DFT results

Within r²SCAN, orthorhombic Mg₈Rh₂Ag [Cmmm, No. 65] is found to have a resistivity–mean free path product along the worst axis of 19.8 ×10⁻¹⁶ Ω m².